formula & symmetry & case & theory & remark & log10 of the solubility in F atoms per host atom (100 °C) & log10 of the solubility in F atoms per host atom (400 °C) & log10 of the solubility in F atoms per host atom (800 °C) \\
\hline
Pt-Al compound PtAl$_{2}$ & Fm-3m, #225 & F at an interstitial site (F$_{\mathrm{i}}$), p(F$_{2}$) = 1 bar, compound formation neglected & r2SCAN meta-GGA & not checked against measurements; the lowest interstitial has a host atom off its site, which may take a high barrier to reach; in the undisturbed crystal it would dissolve less, bind to vacancies more strongly and perhaps move faster; beyond the dilute limit, so only a formal value & 29.1 & 14.8 & 8.2 \\